Calculated properties

polar o-ZrO<sub>2</sub> co-doped with cation-site Sc (6.25%) and anion-site Cl (3.12%), mechanically free, single Zr<sub>30</sub>Sc<sub>2</sub>O<sub>62</sub>Cl<sub>2</sub> SQS, monodomain, long axis as 1, polarization as 3, sign of P taken from the fluorite reference
functional: DFT-HSE06
remark: not checked against measurements
d<sub>33</sub>: -3.2 pm/V
d<sub>31</sub>: -6.0 pm/V
d<sub>32</sub>: -2.7 pm/V
d<sub>15</sub>: -6.1 pm/V
d<sub>24</sub>: 6.8 pm/V
substrate-clamped piezoelectric response d33,f along c: -5.27 pm/V

polar o-Hf<sub>0.5</sub>Zr<sub>0.5</sub>O<sub>2</sub> co-doped with cation-site La (6.25%) and anion-site H (3.12%), mechanically free, single Hf<sub>15</sub>Zr<sub>15</sub>La<sub>2</sub>O<sub>62</sub>H<sub>2</sub> SQS, monodomain, long axis as 1, polarization as 3, sign of P taken from the fluorite reference
functional: DFT-r2SCAN
remark: not checked against measurements
d<sub>33</sub>: -2.0 pm/V
d<sub>31</sub>: -4.1 pm/V
d<sub>32</sub>: -2.2 pm/V
d<sub>15</sub>: -4.0 pm/V
d<sub>24</sub>: 6.6 pm/V
substrate-clamped piezoelectric response d33,f along c: -3.92 pm/V

La-doped polar orthorhombic Hf<sub>0.25</sub>Zr<sub>0.75</sub>O<sub>2</sub> (Pca2₁) with La on 6.25% of cation sites and charge-compensating vacancies on 1.56% of O sites, mechanically free, single Zr<sub>23</sub>Hf<sub>7</sub>La<sub>2</sub>O<sub>63</sub> SQS, monodomain, long axis as 1, polarization as 3, sign of P taken from the fluorite reference
functional: DFT-PBEsol
remark: not checked against measurements
d<sub>33</sub>: -2.7 pm/V
d<sub>31</sub>: -2.3 pm/V
d<sub>32</sub>: -3.2 pm/V
d<sub>15</sub>: -3.9 pm/V
d<sub>24</sub>: 8.6 pm/V
substrate-clamped piezoelectric response d33,f along c: -4.56 pm/V

polar orthorhombic (Pca21) Hf0.5Zr0.5O2 with Gd on 6.25% of the cation sites, Si on 3.12% of the cation sites and compensating vacancies on 1.56% of the O sites, stress-free, one quasi-random Zr15Hf14Gd2SiO63 cell, single domain, axis 1 the long one and 3 along the polarization as counted from fluorite
functional: DFT-HSE06
remark: not checked against measurements
d<sub>33</sub>: -0.6 pm/V
d<sub>31</sub>: -2.3 pm/V
d<sub>32</sub>: -1.6 pm/V
d<sub>15</sub>: -0.1 pm/V
d<sub>24</sub>: 9.4 pm/V
substrate-clamped piezoelectric response d33,f along c: -1.74 pm/V